Simulation summary

Formula & Space group & System & Functional & Remark & Result \\
\hline
CaSnO3 & Pnma & (001) surface, 8.4 Å film & GGA-PBE & - & mean distance to the nearest neighbour 2.118 Å; distance between the film's outermost nuclei 7.380 Å; shortest distance between two atoms 1.977 Å \\
NiPtSi$_{2}$ & Pmn2$_{1}$ & (100) surface, 10.5 Å thick layer & GGA-PBEsol & - & mean distance to the nearest neighbour 2.309 Å; distance between the film's outermost nuclei 8.714 Å; shortest distance between two atoms 2.215 Å \\
t-Te & - & (10$\bar{1}$1) surface, 8.4 Å thick layer & GGA-PBE & doubtful & mean distance to the nearest neighbour 2.850 Å; shortest distance between two atoms 2.704 Å \\
NiSi & Pmmn & (010) surface, 11.4 Å film & GGA-PBEsol & - & mean distance to the nearest neighbour 2.310 Å; distance between the film's outermost nuclei 9.789 Å; shortest distance between two atoms 2.258 Å \\
Fe2P-type Pt$_{2}$Ge & - & (10$\bar{1}$0) surface, 17.7 Å thick layer & GGA-PBE & - & mean distance to the nearest neighbour 2.508 Å; distance between the film's outermost nuclei 15.94 Å; shortest distance between two atoms 2.391 Å \\
monoclinic InSe & C2/m & sheet, 3 layers & PBE+D3(BJ) & - & mean distance to the nearest neighbour 2.687 Å; height between the outermost atoms 12.23 Å; mean spacing of the layers 4.483 Å \\
ordered Cd$_{0.5}$Zn$_{0.5}$Se & P3m1 & (11$\bar{2}$0) surface, 8.2 Å thick layer & r²SCAN & - & mean distance to the nearest neighbour 2.460 Å; distance between the film's outermost nuclei 6.911 Å; shortest distance between two atoms 2.377 Å \\
InGaPAs & P3m1 & (11-20) surface, 6.1 Å film & GGA-PBEsol & - & mean distance to the nearest neighbour 2.426 Å; distance between the film's outermost nuclei 4.769 Å; shortest distance between two atoms 2.329 Å \\
CuScTe$_{2}$ & P3m1 & (11$\bar{2}$0) surface, 6.4 Å thick layer & r²SCAN & - & mean distance to the nearest neighbour 2.635 Å; distance between the film's outermost nuclei 4.567 Å; shortest distance between two atoms 2.545 Å \\
Pt2GeSi & Pmc21 & (010) surface, 18.3 Å film & GGA-PBE & - & mean distance to the nearest neighbour 2.430 Å; distance between the film's outermost nuclei 16.82 Å; shortest distance between two atoms 2.342 Å \\
Li2GaAlO4 & C2/m & (010) surface, 7.1 Å film & GGA-PBEsol & - & mean distance to the nearest neighbour 1.892 Å; distance between the film's outermost nuclei 5.822 Å; shortest distance between two atoms 1.751 Å \\
ordered K$_{0.5}$Na$_{0.5}$Au & P4/mmm & (110) surface, 8.0 Å thick layer & GGA-PBE & - & mean distance to the nearest neighbour 3.123 Å; distance between the film's outermost nuclei 5.763 Å; shortest distance between two atoms 2.996 Å \\
AgHf2N3(11-20) surface & R-3m & 8.2 Å thick & GGA-PBEsol & - & mean distance to the nearest neighbour 2.058 Å; distance between the film's outermost nuclei 6.598 Å; shortest distance between two atoms 1.977 Å \\
AlCo & R$\bar{3}$m & (11$\bar{2}$0) surface, 6.7 Å thick layer & GGA-PBEsol & - & mean distance to the nearest neighbour 2.415 Å; distance between the film's outermost nuclei 5.524 Å; shortest distance between two atoms 2.334 Å \\
WTa & Cmme & (010) surface, 11.5 Å thick layer & r²SCAN & - & mean distance to the nearest neighbour 2.740 Å; distance between the film's outermost nuclei 9.248 Å; shortest distance between two atoms 2.683 Å \\
NdAu2Si2(100) surface & I4/mmm & 4.3 Å thick & GGA-PBEsol & not the ground state & mean distance to the nearest neighbour 2.608 Å; distance between the film's outermost nuclei 2.190 Å; shortest distance between two atoms 2.485 Å \\